Simulation summary

We ran DFT-PBEsol on Cr3Fe3Ge2 (Amm2, orthorhombic) and found that its maximum distance from Cr to its first-shell neighbors is 2.671 angstrom.
When VCrH (Cm, monoclinic) (+3% (001) biaxial strain) is calculated with DFT-PBE, the maximum distance from Cr to its first-shell neighbors is 1.747 angstrom and the strain perpendicular to the (001) plane is -2.661 %.
We ran DFT-PBEsol on MoCrO6 (Amm2, orthorhombic) (+2.4% (001) biaxial strain) and found that its maximum distance from Cr to its first-shell neighbors is 1.789 angstrom and its strain perpendicular to the (001) plane is -2.602 %.
When Hf3Nb3CrN7 (Cm, monoclinic) (-0.75% (010) biaxial strain) is calculated with DFT (LDA), the maximum distance from Cr to its first-shell neighbors is 2.197 angstrom and the strain perpendicular to the (010) plane is 0.541 %.
When PdCrO2 (C2/m, monoclinic) (under uniaxial strain of -3% in the [010] direction) is calculated with DFT (LDA), the maximum distance from Cr to its first-shell neighbors is 1.934 angstrom and the mean ε_trans is 0.754 %.
We ran DFT-PBE on Mo7CrN8 (Cm, monoclinic) (-0.5% (001) biaxial strain) and found that its maximum distance from Cr to its first-shell neighbors is 2.210 angstrom and its strain perpendicular to the (001) plane is 0.323 %.
We ran DFT (r2SCAN) on TaWCr2P4 (Amm2, orthorhombic) and found that its maximum distance from Cr to its first-shell neighbors is 2.387 angstrom.